{"formula": "silicon carbide(10-10) slab", "sg": "P63/mmc", "case": "thickness t = 12.4 Å", "xc": "DFT-LDA", "remark": "doubtful: it includes the strain energy of another functional's geometry", "surface energy [J/m²]": 3.45, "experiment": "SiC (phase not stated): mean surface energy = 2.8 J/m² (ceramic)"}
{"formula": "Zn2SeTe(11-20) slab", "sg": "R3m", "case": "thickness t = 8.4 Å", "xc": "PW91", "remark": "doubtful: it includes the strain energy of another functional's geometry", "surface energy [J/m²]": 0.24}
{"formula": "sodium hydrosulfide(100) slab", "sg": "P21/m", "case": "thickness t = 11.3 Å", "xc": "r2SCAN meta-GGA", "surface energy [J/m²]": 0.33}
{"formula": "L10 NiFe(101) slab", "sg": "P4/mmm", "case": "thickness t = 10.1 Å", "xc": "EAM (force field)", "surface energy [J/m²]": 1.76}